First-principles data

compound	space group	method	result
AgMg6Sn	P4/mmm, No. 123	r2SCAN	elastic tensor component C11 80.3 GPa; elastic tensor component C12 31.0 GPa; elastic tensor component C13 35.0 GPa; elastic tensor component C33 78.4 GPa; elastic tensor component C44 26.2 GPa; elastic tensor component C66 27.6 GPa
FeKNaO10Si4	P-1, No. 2	r2SCAN+U	elastic tensor component C44 32.5 GPa; elastic tensor component C55 32.4 GPa; elastic tensor component C66 31.1 GPa; elastic tensor component C14 2.4 GPa; elastic tensor component C15 -5.6 GPa; elastic tensor component C16 -11.7 GPa
Al3CTa3	Fd-3m, No. 227	r2SCAN	elastic tensor component C11 385 GPa; elastic tensor component C12 113 GPa; elastic tensor component C44 116 GPa
C4H8N2O3	P21	r2SCAN+rVV10	elastic tensor component C11 67.2 GPa; elastic tensor component C12 15.8 GPa; elastic tensor component C13 18.6 GPa; elastic tensor component C22 28.7 GPa; elastic tensor component C23 15.1 GPa; elastic tensor component C33 98.4 GPa
AuCs2F8I	Immm, No. 71	r2SCAN	elastic tensor component C44 5.9 GPa; elastic tensor component C55 9.5 GPa; elastic tensor component C66 6.0 GPa
BiNaSSe	R3m, No. 160	r2SCAN+rVV10	elastic tensor component C11 91.4 GPa; elastic tensor component C12 26.5 GPa; elastic tensor component C13 26.4 GPa; elastic tensor component C33 59.9 GPa; elastic tensor component C44 27.8 GPa; elastic tensor component C14 9.1 GPa
Fe3O4	Cmcm	r2SCAN+U	elastic tensor component C11 386 GPa; elastic tensor component C12 122 GPa; elastic tensor component C13 123 GPa; elastic tensor component C22 351 GPa; elastic tensor component C23 126 GPa; elastic tensor component C33 302 GPa
Gd2Tl	P6_3/mmc, No. 194	r2SCAN	elastic tensor component C11 90.9 GPa; elastic tensor component C12 51.4 GPa; elastic tensor component C13 27.0 GPa; elastic tensor component C33 93.7 GPa; elastic tensor component C44 30.5 GPa
Sr9In4	I4/m	r2SCAN	elastic tensor component C16 -1.6 GPa
Ir4Zn3Ga	I4/mmm	r2SCAN	elastic tensor component C11 391 GPa; elastic tensor component C12 139 GPa; elastic tensor component C13 183 GPa; elastic tensor component C33 345 GPa; elastic tensor component C44 126 GPa; elastic tensor component C66 80.4 GPa
RhS3Sn	P2_1/m, No. 11	r2SCAN+rVV10	elastic tensor component C46 1.9 GPa
MgMnS4Sc	C2/c, No. 15	r2SCAN	elastic tensor component C44 34.8 GPa; elastic tensor component C55 36.1 GPa; elastic tensor component C66 40.5 GPa; elastic tensor component C15 -3.2 GPa; elastic tensor component C25 1.7 GPa; elastic tensor component C35 -4.6 GPa